DFT results

a-SiO₂ surface at a coverage of 4.1 OH/nm², band of the Si-O stretch of OH bonded to Si (mixed with the motion of the slab's own bonds; the 3rd highest in wavenumber of 3 such; 2 modes per cell) at the reacting site after the step O-SiHCl2* + H2O → O-SiHCl(OH)* + HCl (earlier: SiHCl3 binds at O-H and loses Cl as HCl), in-plane cell area of 1.5 nm²
functional: r2SCAN+rVV10
remark: such values missed their lab check in r2SCAN+rVV10; one small patch, and a learned potential made the glass; the product may have lower forms
harmonic wavenumber of the band's lowest mode: 908 cm-1
harmonic wavenumber of the band's highest mode: 941 cm-1
harmonic wavenumber (as seen by a field normal to the surface): 911 cm-1
harmonic wavenumber (as seen by a field parallel to the surface): 922 cm-1

m-hafnium oxide, substitutional Fe impurity at the Hf site (Fe(Hf)), charge +1, spin 5/2, about C1 symmetry, nucleus: Hf with 7 O at 2.04 to 2.25 Å, 3.13 Å from the atom with the most spin
functional: DD-PBE0 on HSE06 geometries
remark: hardly checked against measurements for such a metal; the isotropic part lacks core polarization
isotropic ¹⁷⁷Hf hyperfine coupling a: 3.50 MHz
axial ¹⁷⁷Hf hyperfine coupling b (A∥ = a + 2b): 0.40 MHz

amorphous InGaZnO₄, In atom (bonded to 6 O; 3.86 Å from the defect) at an O vacancy holding one H (charge +1; as H on metal; the missing O was bonded to 2 Ga and 1 Zn; nearest metals Ga at 1.8 Å, Zn at 1.8 Å, Ga at 2.9 Å, Zn at 3.8 Å and Ga at 3.9 Å)
functional: LAK on r2SCAN geometries
remark: such values missed their lab check, which had only other elements; a learned potential made the glass
quadrupole coupling C_Q of ¹¹⁵In: 93 MHz

HI adsorbed on Rh(111)
functional: RPBE//rev-vdW-DF2
remark: the same calculation in rev-vdW-DF2 missed its lab check; some starts fell apart, so it may be short-lived
adsorption energy (negative if bound): -0.15 eV

WHO₂Cl* dissociation to WO₂Cl* + H* at the (110) surface of tungsten
functional: harmonic transition-state theory on optB88-vdW//rev-vdW-DF2
remark: the same calculation in rev-vdW-DF2 missed its lab check on barriers
log10 of the forward rate constant in s⁻¹ (200 °C): 12.8
log10 of the forward rate constant in s⁻¹ (300 °C): 13.0
log10 of the forward rate constant in s⁻¹ (400 °C): 13.0
log10 of the backward rate constant in s⁻¹ (300 °C, per site at unit coverages): 8.4

cubic osmium monosilicide (space group Pm3̄m, cubic), stoichiometric composition
functional: RPBE + transition-state theory with r2SCAN vibrations
remark: the same calculation in r2SCAN missed its lab check on diffusion in compounds; a lower path may exist
Arrhenius activation energy at 300 °C of the net-transport (not tracer) diffusivity of Os: 4.41 eV
log10 of the net-transport (not tracer) diffusivity of Os in cm²/s at 100 °C: -60.3
log10 of the net-transport (not tracer) diffusivity of Os in cm²/s at 300 °C: -39.5
log10 of the net-transport (not tracer) diffusivity of Os in cm²/s at 400 °C: -33.7

ethylenediamine-assisted Si–O hydrolysis step in the aqueous etching of SiO₂ (modeled by the Si(OSiH₃)₂F-OSiH₃ cluster), explicit solvation by 3 further H2O, 1 mol dm⁻³ etchant, by an associative mechanism
functional: ωB97M-V/C-PCM//B3LYP-D4
remark: this method missed its lab check; in ωB97M-V/SMD it lies below a neighboring minimum, so is no barrier from that side
Gibbs energy of the second transition state relative to the separated reactants (H transfer, 25 °C): 16.7 kJ/mol

the gas-phase dissociation AlCl2(hfac)⁺ → AlCl2⁺ + hfac, hfac: hexafluoroacetylacetonato
functional: ωB97M-V//ωB97X-D3(BJ)
remark: not checked against measurements
dissociation energy at 0 K: 3.28 eV